DFT results

1. clean Ru(0001), reaction HfCp(NMe2)3 → Hf(C5H5)(NMe2)2* + NMe2* (HfCp(NMe2)3 = (cyclopentadienyl)tris(dimethylamido)hafnium) at a full inhibitor layer of trimethylamine (bound by NMe3 → C3H8N* + ½ H2; 3.2 per nm²), less one molecule per cell,, A = 1.57 nm² per cell: rev-vdW-DF2//r²SCAN+rVV10 (remark: not checked against measurements; an unconfirmed saddle; the inhibitors move aside, over an unknown barrier) transition-state energy (relative to the separated reactants) 1.26 eV, activation barrier (from the adsorbed state) 2.14 eV, shift of the transition-state energy by the inhibitor (inhibited less uninhibited surface, each at its best site) 3.04 eV
2. OH-terminated amorphous InGaZnO$_4$ (6.9 OH/nm²), reaction O-Ta(NMe2)4* + H2O → O-Ta(NMe2)3(OH)* + HNMe2 (co-reactant's ligand exchange; following O-H* + Ta(NMe2)5 → O-Ta(NMe2)4* + HNMe2; the grafted Ta is bonded to two O of the surface), A = 1.16 nm² per surface cell: transition-state theory on HSE06-D3(BJ)//r²SCAN+rVV10 (remark: r2SCAN+rVV10 missed its lab check on barriers; a higher saddle may lie on the way; a lower path may exist; one patch of a glass that a learned potential made; the barrier may be largely the molecule's release from another site) log10 of the rate constant of crossing the barrier in s⁻¹ (from the adsorbed state, 300 °C) 0.1, log10 of the rate constant of crossing the barrier in s⁻¹ (from the adsorbed state, 400 °C) 2.0
3. monoclinic HfO$_2$ (P2$_1$/c, monoclinic), substitutional C impurity at the O site next to a substitutional Sr impurity at the Hf site, charge -2, at a 3-fold site of O, C1 symmetry, local vibrational mode: the only one, an asymmetric Hf-C-Hf stretch: r²SCAN (remark: its lab check passed, but had no case like this) isotope shift of the harmonic wavenumber (¹³C in place of ¹²C at the defect's C) -29.7 cm-1
4. a-SiO$_2$ with a surface OH coverage of 4.1 per nm², reaction O-[C4H12NSi]* + Hf(MeCp)2Me2 → O-Hf(MeCp)2Me* + [C4H12NSi]Me (Hf(MeCp)2Me2 = dimethylbis(methylcyclopentadienyl)hafnium) at a full inhibitor layer of bis(dimethylamino)dimethylsilane (bound by SiMe2(NMe2)2 + H* → SiC4H12N* + C2H7N; 2.1 per nm²), 10 Pa gas pressure, 1.45 nm² cell: transition-state theory on optB88-vdW//r²SCAN+rVV10 (remark: not checked against measurements; a higher saddle may lie on the way; from a constrained structure, not a true saddle; one patch of a glass that a learned potential made; the slab has a lower form; with estimated vibrations) log10 of the net rate per site in s⁻¹, ignoring competing reactions (150 °C) -23.7, log10 of the net rate per site in s⁻¹, ignoring competing reactions (250 °C) -19.7, log10 of the net rate per site in s⁻¹, ignoring competing reactions (350 °C) -17.0